formula, symmetry, case, theory, ionization energy [eV]
KBi5S8, C2/m, (20-1) surface, DFT (r2SCAN), 4.84
Cs2LiBiF6, Fm-3m, (111) surface, DFT (r2SCAN), 5.74
orthorhombic yttrium orthoborate(110) slab, Cmcm, -, DFT (r2SCAN), 6.37
orthorhombic MgSiAsP(012) slab, I2₁2₁2₁, -, r2SCAN+rVV10, 5.46
Cs2Ba2O3, P21/c, (10-2) surface, DFT (r2SCAN), 1.94
rhombohedral RuCa₃LiO₆(11-20) slab, R-3c, -, DFT (r2SCAN), 3.77
rhombohedral K₃B₆O₁₀Br(11-20) slab, R3m, -, r2SCAN+rVV10, 5.70
monoclinic NbTiAlO₆(010) slab, Pc, -, DFT (r2SCAN), 7.97